Calculated properties

Within MS2, a sheet of ZrTe2 is found to have a N(E) within ~0.2 eV of E_F of 0.271 states/eV per atom.
TiCrCN in R3m (using the TiMoCN cell parameters) was studied in DFT-PBE, where its N(E) within ~0.2 eV of E_F equals 0.616 states/eV per atom, its avg. Fermi velocity v_F equals 2.720 10⁵ m/s, its spin polarization P close to the Fermi level equals 44.75 % and its maximum site-projected spin moment equals 1.996 μB.
GaPt7 in Fm-3m was studied in DFT-PBE, where its N(E) within ~0.2 eV of E_F equals 1.133 states/eV per atom.
Ni5Ge2Si3 in C2/m was studied in DFT (LDA), where its N(E) within ~0.2 eV of E_F equals 0.469 states/eV per atom.
MnFe2Co in P2/m (ε_biax = +1% in the (001) plane) was studied in DFT (LDA), where its N(E) within ~0.2 eV of E_F equals 1.528 states/eV per atom, its spin polarization P close to the Fermi level equals 22.48 % and its maximum site-projected spin moment equals 2.183 μB.
NbN in P6_3mc was studied in optB88-vdW, where its N(E) within ~0.2 eV of E_F equals 0.294 states/eV per atom and its avg. Fermi velocity v_F equals 3.229 10⁵ m/s.
Within PBE+U, WVO4 in I-4m2 (started as F222) is found to have a N(E) within ~0.2 eV of E_F of 0.362 states/eV per atom, a spin polarization P close to the Fermi level of 76.61 % and a maximum site-projected spin moment of 2.112 μB.
Within DFT-PBE, V2TiC3 in P-3m1 (using the Ta2TiC3 cell parameters) is found to have a N(E) within ~0.2 eV of E_F of 0.516 states/eV per atom.
Within DFT-PBE, rock-salt HfC in Fm-3m is found to have a N(E) within ~0.2 eV of E_F of 0.138 states/eV per atom.
A freestanding sheet of TiSe2 was studied in revPBE, where its N(E) within ~0.2 eV of E_F equals 0.232 states/eV per atom.
Within LAK, IrCo3 in R-3m is found to have a N(E) within ~0.2 eV of E_F of 0.732 states/eV per atom, an avg. Fermi velocity v_F of 4.534 10⁵ m/s, a spin polarization P close to the Fermi level of -66.82 % and a maximum site-projected spin moment of 2.050 μB.
Within DFT-PBEsol, rock-salt ZrN is found to have a N(E) within ~0.2 eV of E_F of 0.325 states/eV per atom and an avg. Fermi velocity v_F of 10.39 10⁵ m/s.
Within DFT (r2SCAN), Fe2SeS in Pmc2_1 (remark: doubtful) is found to have a N(E) within ~0.2 eV of E_F of 0.426 states/eV per atom.
Ta2VC3 in Immm (ε_biax = -1.2% in the (001) plane) was studied in DFT (LDA), where its N(E) within ~0.2 eV of E_F equals 0.428 states/eV per atom.
AgInAu2Sn in P3m1 ((10-10) biaxial strain, ε_∥ = +2.4%, ε_⊥ = 0) was studied in DFT-PBE, where its N(E) within ~0.2 eV of E_F equals 0.381 states/eV per atom and its mean in-plane stress σ_∥ (positive = tensile) equals 2.767 GPa.
FeSi in P2_13 (using the RuSi cell parameters) was studied in LAK, where its N(E) within ~0.2 eV of E_F equals 0.463 states/eV per atom, its spin polarization P close to the Fermi level equals -41.12 % and its maximum site-projected spin moment equals 2.430 μB.